Computed values

formula  space group  method  remark  E<sub>form</sub> [eV per atom]
Ti2In  Cmcm  HSE06 hybrid DFT  doubtful: it includes the strain energy of another functional's geometry  -0.17
NiPdSi  P4/nmm  DFT (PBEsol)  -  -0.73